compound & space group & system & method & formation energy [eV] \\
\hline
Zr$_4$InTe$_8$ & R$\bar{3}$m & neutral nitrogen interstitial defect, 26-site supercell, all Δμ = 0 relative to the elemental phases & r²SCAN & -0.14 \\
La$_2$Sc$_2$Bi$_2$P & I4/mmm & neutral phosphorus on the bismuth site, 35-site supercell, all Δμ = 0 relative to the elemental phases & GGA-PBEsol & 0.10 \\